## β-Si3N4(0001) with 6.0 Cl and 6.0 NH per nm², etch step (*N)SiCl3 + HF(g) → *NH + SiCl3F(g) (HF breaking the last Si-N back bond; once the site has reacted with 2 HCl), 1.50 nm² cell
r²SCAN+rVV10 results
remark: includes the strain of a crowded layer; one edge is a state of the slab's back
lowest unoccupied energy level of the slab relative to vacuum after the reaction step and removal of any gaseous product: -1.65 eV

## Si(100)-(2×1), with one H on each dimer atom, reaction Si-H* + GeBr4 → Si-GeBr3* + HBr (ligand exchange on a hydrogen-ended surface), 1.18 nm² cell
HSE06-D3(BJ)//r²SCAN+rVV10 results
remark: its k-points omit Γ, so the gap may be too wide
slab LUMO energy relative to vacuum after the reaction step (any gaseous product removed): -3.98 eV

## (10-10) face of AlN with all outermost Al singly NH2-terminated and all outermost N singly H-terminated, reaction N-AlMeCl* + H → N-AlCl* + CH4 (ligand's removal by a hydrogen atom; following N-H* + AlMe2Cl → N-AlMeCl* + CH4; the grafted Al is bonded to one N and one NH2 of the surface), cell area 0.93 nm²
HSE06-D3(BJ)//r²SCAN+rVV10 results
slab LUMO energy relative to vacuum after the reaction step (any gaseous product removed): -2.04 eV